Calculated properties

compound	theory	result
Sn in Al22Ga26N48 at −2% strain	VASP (PBEsol, Makov-Payne)	(+/−) depth -0.208 eV; correlation energy U 0.500 eV; optical ionisation energy 1.06 eV
C impurity in Al₄₆In₂N₄₈ strained by +2%	our DFT code (r²SCAN, Freysoldt)	(+/−) depth 1.21 eV; correlation energy U 0.860 eV
Sn in Al28Ga20N48	HSE (32% exact exchange) with Kumagai-Oba charge correction	(+/−) depth 0.387 eV; correlation energy U -0.223 eV; optical ionisation energy 1.99 eV
Sn impurity in Al₂₈Ga₁₉B₁N₄₈ strained by −2%	HSE (32% exact exchange) with Kumagai-Oba charge correction	(+/−) depth 0.396 eV; correlation energy U -0.0542 eV; optical ionisation energy 1.66 eV
Se incorporated into Al₂₄Ga₂₄N₄₈	VASP (PBEsol, Makov-Payne)	(+/−) depth -0.668 eV; optical ionisation energy -0.0778 eV
Sn incorporated into Al₄₀Ga₆In₂N₄₈	our DFT code (r²SCAN, Freysoldt)	(+/−) depth 0.301 eV; correlation energy U -0.196 eV; optical ionisation energy 1.49 eV
O incorporated into Al₂₆Ga₂₂N₄₈	VASP (PBEsol, Makov-Payne)	(+/−) depth -0.273 eV; correlation energy U 0.633 eV; optical ionisation energy 0.952 eV
C impurity in Al₁₅Ga₃₃N₄₈ strained by +2%	VASP (PBEsol, Makov-Payne)	(+/−) depth -0.469 eV; correlation energy U 1.01 eV
C impurity in Al₁₇Ga₂₉B₂N₄₈ strained by −1.5%	our DFT code (r²SCAN, Freysoldt)	(+/−) depth 0.0679 eV; correlation energy U -0.0487 eV
C impurity in Al₄₄Ga₂In₂N₄₈ strained by +2%	VASP (PBEsol, Makov-Payne)	(+/−) depth 0.512 eV; correlation energy U 0.151 eV
C in Al22Ga24In2N48 at +2% strain	HSE (32% exact exchange) with Kumagai-Oba charge correction	(+/−) depth 0.458 eV; correlation energy U 0.852 eV; optical ionisation energy 1.70 eV
Sn impurity in Al₄₀Ga₆B₂N₄₈ strained by −1.5%	VASP (PBEsol, Makov-Payne)	(+/−) depth 0.299 eV; correlation energy U -0.000303 eV; optical ionisation energy 1.53 eV
Sn impurity in Al₃₈Ga₈In₂N₄₈ strained by +2%	HSE (32% exact exchange) with Kumagai-Oba charge correction	(+/−) depth 0.422 eV; correlation energy U -0.272 eV; optical ionisation energy 1.76 eV
Sn impurity in Al₄₈N₄₈ strained by +2%	VASP (PBEsol, Makov-Payne)	(+/−) depth 0.566 eV; correlation energy U -0.189 eV; optical ionisation energy 1.70 eV
O incorporated into Al₄₄Ga₄N₄₈	VASP (PBEsol, Makov-Payne)	(+/−) depth -0.151 eV; optical ionisation energy 1.47 eV
Se impurity in Al₃₀Ga₁₆B₂N₄₈ strained by −1%	VASP (PBEsol, Makov-Payne)	(+/−) depth 0.0388 eV; correlation energy U 0.0254 eV; optical ionisation energy 0.836 eV
O incorporated into Al₄₃Ga₃In₂N₄₈	VASP (PBEsol, Makov-Payne)	(+/−) depth -0.406 eV; optical ionisation energy 1.04 eV
S in Al39Ga4In5N48	HSE (32% exact exchange) with Kumagai-Oba charge correction	(+/−) depth 0.227 eV; optical ionisation energy 1.29 eV
Sn incorporated into Al₁₁Ga₃₆In₁N₄₈	our DFT code (r²SCAN, Freysoldt)	(+/−) depth -0.658 eV; correlation energy U 1.38 eV
Ge incorporated into Al₃₇Ga₁₁N₄₈	HSE (32% exact exchange) with Kumagai-Oba charge correction	(+/−) depth 0.521 eV; correlation energy U -0.698 eV; optical ionisation energy 2.40 eV
S in Al39Ga9N48 at −1% strain	HSE (32% exact exchange) with Kumagai-Oba charge correction	(+/−) depth 0.221 eV; correlation energy U 0.193 eV
O incorporated into Al₃₈Ga₉In₁N₄₈	VASP (PBEsol, Makov-Payne)	(+/−) depth -0.438 eV; optical ionisation energy 0.213 eV
O impurity in Al₁₀Ga₃₆In₂N₄₈ strained by +1.5%	VASP (PBEsol, Makov-Payne)	(+/−) depth -0.918 eV; optical ionisation energy 0.160 eV
S incorporated into Al₄₁In₇N₄₈	our DFT code (r²SCAN, Freysoldt)	(+/−) depth -0.504 eV; optical ionisation energy 0.439 eV
Se in Al36Ga7In5N48	VASP (PBEsol, Makov-Payne)	(+/−) depth -0.316 eV; optical ionisation energy 0.459 eV
Sn in Al32Ga12In4N48	VASP (PBEsol, Makov-Payne)	(+/−) depth -0.296 eV; correlation energy U 0.674 eV
O incorporated into Al₂₅Ga₂₃N₄₈	HSE (32% exact exchange) with Kumagai-Oba charge correction	(+/−) depth 0.273 eV; correlation energy U -0.261 eV
Se in Al16Ga28B4N48 at −1% strain	VASP (PBEsol, Makov-Payne)	(+/−) depth -0.352 eV; optical ionisation energy 0.666 eV
Sn incorporated into Al₃₄Ga₁₂In₂N₄₈	our DFT code (r²SCAN, Freysoldt)	(+/−) depth 0.0231 eV; correlation energy U 0.0453 eV
Ge impurity in Al₃₆Ga₁₂N₄₈ strained by −2%	VASP (PBEsol, Makov-Payne)	(+/−) depth 0.0211 eV; correlation energy U 0.0583 eV; optical ionisation energy 1.69 eV
O impurity in Al₁₂Ga₃₆N₄₈ strained by +1.5%	VASP (PBEsol, Makov-Payne)	(+/−) depth -0.790 eV; correlation energy U 1.65 eV
Se incorporated into Al₃₁Ga₁₇N₄₈	VASP (PBEsol, Makov-Payne)	(+/−) depth -0.465 eV; correlation energy U 1.02 eV; optical ionisation energy 0.216 eV